How well do first-principles methods describe 1T-CrSe2?

Lattice constant a. Calculations give 3.517 Å with r2SCAN+rVV10, 3.486 Å with rev-vdW-DF2 and 3.555 Å with rVV10. In the lab it is 3.399 Å (octahedral coordination).

Lattice constant c. Calculations give 5.655 Å with r2SCAN+rVV10, 5.633 Å with rev-vdW-DF2 and 5.719 Å with rVV10. In the lab it is 5.915 Å (octahedral coordination).